1. monoclinic CuGaSeTe [Cc]: DFT-r2SCAN (remark: without LO-TO splitting) top zone-centre optical mode 233 cm^-1
2. tetragonal titanium gallium carbide (Ti6Ga2C) [P4/mmm], +2% axial strain along [001] at fixed cross-section: PET-MAD-S 1.6 (machine-learned potential) (remark: without LO-TO splitting) top zone-centre optical mode 718 cm^-1
3. InAlPSb [R3m], -2.4% biaxial strain in the (0001) plane: DFT-PBEsol (remark: without LO-TO splitting) top zone-centre optical mode 366 cm^-1
4. monoclinic thallium niobium oxide (TlNbO4) [P2/c]: r²SCAN+D3(BJ) (remark: without LO-TO splitting) top zone-centre optical mode 783 cm^-1